Calculated properties

When glassy 52.7Al$_2$O$_3$·26BaO·21.4HfO$_2$ is calculated with r2SCAN+rVV10 (remark: a learned potential made the glass; this method failed its lab check; its conductivities tend to be low), the AF thermal conductivity at 100 K is 0.351 W m⁻¹ K⁻¹, the AF thermal conductivity at 150 K is 0.509 W m⁻¹ K⁻¹, the AF thermal conductivity at 200 K is 0.628 W m⁻¹ K⁻¹, the AF thermal conductivity at 250 K is 0.716 W m⁻¹ K⁻¹, the AF thermal conductivity at 400 K is 0.867 W m⁻¹ K⁻¹ and the AF thermal conductivity at 500 K is 0.917 W m⁻¹ K⁻¹.
We ran r2SCAN+rVV10 on glassy 26.9Y$_2$O$_3$·46.2SiO$_2$·20.8B$_2$O$_3$·6.2Al$_2$O$_3$ (remark: a learned potential made the glass) and found that its density d is 3.65 g/cm^3.
We ran r2SCAN+rVV10 on glassy As$_{35}$Te$_{65}$ (remark: a learned potential made the glass) and found that its density d is 5.49 g/cm^3.
We ran r2SCAN+rVV10 on glassy 67.5HfO$_2$·22.5Al$_2$O$_3$·9.9La$_2$O$_3$ (remark: a learned potential made the glass; this method failed its lab check; its conductivities tend to be low) and found that its Allen–Feldman thermal conductivity κ$_{AF}$ at 300 K is 0.797 W m⁻¹ K⁻¹ and its thermal diffusivity at 300 K is 0.325 mm²/s.